{"compound": "Y₃Pd₇Au₂", "space_group": "Cmmm", "system": "spin-orbit: if heavy", "method": "the bands' velocities (r2SCAN, with PBEsol's spin-orbit correction)", "r2SCAN plasma frequency [eV]": 3.49}
{"compound": "KZr₅N₆", "space_group": "P6̄m2", "method": "r2SCAN meta-GGA", "r2SCAN plasma frequency [eV]": 2.49, "ρ(300 K) for 8 nm × 8 nm wire from r2SCAN [micro-ohm cm]": 111.5, "electrical resistivity due to phonon scattering at 77 K, calculated with Ziman's formula and the r2SCAN functional [micro-ohm cm]": 11.66, "r2SCAN Drude scattering time τ at 300 K [fs]": 5.9, "temperature coefficient of resistivity (TCR) due to electron-phonon scattering at 300 K, calculated with r2SCAN [% per K]": 0.434, "maximum-to-minimum directional resistivity ratio": 36.56}
{"compound": "YSn₂", "space_group": "Cmcm", "system": "spin-orbit: if heavy", "method": "the bands' velocities (r2SCAN, with PBEsol's spin-orbit correction)", "r2SCAN plasma frequency [eV]": 4.90}
{"compound": "Pt₂AgCd", "space_group": "I4/mmm", "system": "spin-orbit: if heavy", "method": "the bands' velocities (r2SCAN, with PBEsol's spin-orbit correction)", "r2SCAN plasma frequency [eV]": 6.50}
{"compound": "TiWSi₄", "space_group": "F222", "system": "spin-orbit: if heavy", "method": "the bands' velocities (r2SCAN, with PBEsol's spin-orbit correction)", "r2SCAN plasma frequency [eV]": 3.30}
{"compound": "Li₆Pd₅As", "space_group": "P2/m", "method": "r2SCAN meta-GGA", "r2SCAN plasma frequency [eV]": 3.90, "ρ(300 K) for 8 nm × 8 nm wire from r2SCAN [micro-ohm cm]": 16.2, "electrical resistivity due to phonon scattering at 77 K, calculated with Ziman's formula and the r2SCAN functional [micro-ohm cm]": 1.81, "r2SCAN Drude scattering time τ at 300 K [fs]": 29.0, "temperature coefficient of resistivity (TCR) due to electron-phonon scattering at 300 K, calculated with r2SCAN [% per K]": 0.371, "r2SCAN electrical resistivity anisotropy ratio (max/min)": 5.18}
{"compound": "PtBe₄Al", "space_group": "P6̄m2", "method": "r2SCAN meta-GGA", "r2SCAN plasma frequency [eV]": 2.07, "ρ(300 K) for 8 nm × 8 nm wire from r2SCAN [micro-ohm cm]": 126.2, "electrical resistivity due to phonon scattering at 77 K, calculated with Ziman's formula and the r2SCAN functional [micro-ohm cm]": 6.56, "r2SCAN Drude scattering time τ at 300 K [fs]": 17.6, "relative temperature coefficient of the electron-phonon resistivity, d(ln ρ)/dT, at 300 K [% per K]": 0.432, "r2SCAN electrical resistivity anisotropy ratio (max/min)": 1.05}
{"compound": "La2Dy3Ge4", "space_group": "P21/c", "method": "r2SCAN meta-GGA", "r2SCAN plasma frequency [eV]": 1.81, "ρ(300 K) for 8 nm × 8 nm wire from r2SCAN [micro-ohm cm]": 206.6, "ρ_ph(77 K) from Ziman's resistivity formula [micro-ohm cm]": 55.49, "r2SCAN Drude scattering time τ at 300 K [fs]": 5.7, "temperature coefficient of resistivity (TCR) due to electron-phonon scattering at 300 K, calculated with r2SCAN [% per K]": 0.344, "r2SCAN electrical resistivity anisotropy ratio (max/min)": 2.83}